DFT results

Q: What does r2SCAN give for Li₂V(AsO₄)(CO₃) in P2₁/m?
A: The hole mass (along b) is 2.0 m_e.